Calculated properties

silicon vacancy close to the Si(001)/Si$_{2}$N$_{2}$O interface, 5.0 Å into the Si from interface 2, at a site bonded to 4 Si / HSE06 hybrid DFT (remark: one site in one model; a nearby site is lower; a lower state of another sort isn't counted; the carrier is trapped on other atoms nearby; this method missed its lab check) / effective U for charge state -1 0.46 eV
Al vacancy near the Si$_{3}$N$_{4}$/Al$_{0.25}$Ga$_{0.75}$N interface, polar faces of Al$_{0.25}$Ga$_{0.75}$N, 5.8 Å into the Al0.25Ga0.75N from interface 1, the metal face, (0001), of Al0.25Ga0.75N against Si3N4, at a site bonded to 4 N / HSE06 hybrid DFT (remark: one site in one model; the defect moves or rebonds away from this site; this method missed its lab check) / effective U for charge state +3 1.09 eV / effective U for charge state +2 -0.16 eV / effective U for charge state +1 0.02 eV / effective U for charge state 0 0.45 eV